Simulation summary

| compound | space group | case | theory | remark | result |
|---|---|---|---|---|---|
| ScZnVO4 | Imma | neutral V vacancy, 28-atom cell | PBEsol | doubtful: differences from other cells or methods may come from unequal k-meshes, smearings or other settings | maximum local spin moment 1.175 μB |
| molybdic anhydride-II | P21/m | Bi_Mo center, with 25% bismuth | rMGGAC | doubtful: differences from other cells or methods may come from unequal k-meshes, smearings or other settings | maximum local spin moment 0.793 μB |
| RuBiF6 | R-3 | - | LDA | - | maximum local spin moment 0.789 μB |
| rutile MoO2 | P42/mnm | (101) surface, 5.2 Å film | r2SCAN | doubtful | maximum local spin moment 0.000 μB |
| copper(II) titanate | P-1 | - | PBEsol+U | - | maximum local spin moment 0.734 μB |
| Rb2RhCo2S4 | Fmmm | (110) surface, 7.4 Å film | PBEsol | - | maximum local spin moment 1.449 μB |
| ZnMnF4 | P21/c | - | HSEsol | not the ground state | maximum local spin moment 4.653 μB |
| BaV2F6 | P-31m | - | r2SCAN+D3(BJ)-ATM | not the ground state | maximum local spin moment 2.437 μB |
| Mg5VO6 | C2/m | (010) surface, 9.0 Å film | HSE06 | - | maximum local spin moment 2.242 μB |
| SnCrRbSe4 | Pm | - | LDA | doubtful: the moment doesn't fit the electron count, so bands are partly filled on this k-mesh | maximum local spin moment 3.076 μB |
| MnNaCs2H6 | P-3m1 | (11-20) slab, 9.3 Å slab | LDA+SOC | - | maximum local spin moment 2.159 μB; maximum on-site orbital magnetic moment (absolute value) 0.100 μB |
| PVS4 | C2/m | sheet, 2 layers | HSE12s | - | maximum local spin moment 1.852 μB |
| Ni5O8 | C2/m | (100) slab, 4.5 Å slab | PBEsol+SOC | not the ground state | maximum local spin moment 1.291 μB; maximum on-site orbital magnetic moment (absolute value) 0.110 μB |
| cobalt(II) fluorosulfate | P-3 | - | r2SCAN | - | maximum local spin moment 2.687 μB |
| ReTl2Cl6 | Fm-3m | (111) slab, 22.5 Å slab | HISS | not the ground state | maximum local spin moment 2.176 μB |
| Ni8N | Fm-3m | (111) surface, 12.3 Å film | HSE06 | - | maximum local spin moment 0.981 μB |
| Fe8N | I4/mmm | (101) surface, 16.5 Å film | HISS | - | maximum local spin moment 3.196 μB |
| CuSrLiF6 | P312 | - | TM | - | maximum local spin moment 1.146 μB |
| ditantalum pentoxide | Cmcm | V_Ta^× center, 42 atoms per supercell | r2SCAN | - | maximum local spin moment 0.508 μB |
| MnYCsBr6 | P312 | - | EV93 | - | maximum local spin moment 4.470 μB |
| Ta2MnF12 | P-1 | 2D sheet, number of layers: 1 | LDA | - | maximum local spin moment 4.570 μB |
| CuFeO3 | R-3 | (0001) slab, 18.2 Å slab | r2SCAN | not the ground state | maximum local spin moment 1.996 μB |
| vanadium(IV) oxyfluoride | Pnn2 | S_O center, 1-in-8 replacement | PBEsol | doubtful: this method may have relaxed the cell to another structure than the given one | maximum local spin moment 1.072 μB |
| LiMnF4 | P21/c | (110) surface, 8.5 Å film | HISS | - | maximum local spin moment 3.477 μB |
| Fe2Ba2OSe2F2 | I4/mmm | (100) slab, 4.1 Å slab | r2SCAN | - | maximum local spin moment 3.382 μB |
| copper silicofluoride | P-1 | - | WC | - | maximum local spin moment 0.765 μB |
| MnMg3O4 | I4/mmm | - | HSE12 | not the ground state | maximum local spin moment 4.404 μB |
| AgSnMnTe3 | - | (001) film, about 9 Å thick (on the ordered crystal's own axes), with Se for the outermost Te | r2SCAN | - | maximum local spin moment 4.236 μB |
| cupric sulfate | - | 2D sheet | SOGGA | - | maximum local spin moment 0.581 μB |
| ordered AlP0.25As0.25Sb0.5 | R3m | Al_Sb^× center (site 2 of 2), 32 atoms per supercell | LDA | - | maximum local spin moment 0.014 μB |
| Cr2CaSe4 | P2/m | Ti_Cr center (site 2 of 2), 1-in-8 replacement | r2SCAN | - | maximum local spin moment 3.089 μB |
| MnHfO4 | P2/c | - | PBEsol+U | not the ground state | maximum local spin moment 3.084 μB |